{"formula": "Sn11As14Te75 glass (at.%)", "xc": "r2SCAN+rVV10", "remark": "a learned potential made the glass", "harmonic heat capacity (500 K) [J/(g K)]": 0.207, "harmonic heat capacity (600 K) [J/(g K)]": 0.208}